Calculated properties

InGa5Sb6 [P3m1] (-1% biaxial strain in the (10-10) plane) was studied in DFT-HSE06, where its theoretical band gap equals 0.37 eV.
SnRb2TeO6 [R3] was studied in TASK, where its theoretical E_g (direct) equals 4.160 eV.
LuRb2CsI6 [R3] was studied in DFT-r2SCAN, where its lowest optical phonon frequency at Γ (imaginary shown as negative) equals 24.97 cm⁻¹, its average ε_∞ equals 2.849, its zero-frequency electronic refractive index (directional average) equals 1.688 and its optical birefringence (extraordinary minus ordinary) equals -0.002.
Ga5P3Sb2 [R3m] was studied in DFT-HSE06, where its theoretical band gap equals 0.27 eV.
W3MoV6 [Amm2] was studied in optB88-vdW, where its average DOS within approximately ±0.4 eV of the Fermi level equals 1.071 states/eV per atom.
CuPt-ordered GaAlAs2 [R3m] (+1.5% biaxial strain in the (0001) plane, other dimensions held) was studied in DFT-r2SCAN, where its mean nearest-neighbour distance equals 2.470 Å, its smallest first-neighbour distance of arsenic equals 2.470 Å and its maximum distance from As to its first-shell neighbors equals 2.489 Å.
Al2MnSi [P63/mmc] was studied in WC, where its ΔE_f equals -0.32 eV/atom.
Within DFT (LDA), Al2B3N5 [Imm2] is found to have a theoretical band gap of 2.92 eV.
Al2SeS [Pmn21] was studied in DFT-PBEsol (remark: without LO-TO splitting), where its highest Γ-point phonon frequency equals 469 cm⁻¹.
Mg2Cd2S3Se [Pmm2] was studied in DFT-r2SCAN, where its lowest optical phonon frequency at Γ (imaginary shown as negative) equals 46.34 cm⁻¹.
Pt2BaAs2 [I4/mmm] was studied in PET-OMAD-S (machine-learned potential), where its lowest optical phonon frequency at Γ (imaginary shown as negative) equals 80.73 cm⁻¹.
Cd4SSe2Te [I-42m] was studied in DFT-PBEsol, where its bulk elastic modulus equals 51 GPa.
VMoCu2Al2 [P4mm] was studied in OFR2, where its V/N equals 13.5 A^3/atom.
TlMgLiO3 [Imm2] was studied in DFT-r2SCAN, where its harmonic mean of the directional hole effective masses equals 1.849 m_0.
Within LAK, Pt2AsP3 [P21] (remark: doubtful) is found to have a harmonic mean of the directional hole effective masses of 0.226 m_0.
Rh2LaB2O [I4/mmm] ([110]–[001] shear strain: +1.5%) was studied in DFT-r2SCAN, where its mean nearest-neighbour distance equals 1.950 Å, its smallest first-neighbour distance of oxygen equals 1.538 Å and its maximum distance from O to its first-shell neighbors equals 1.538 Å.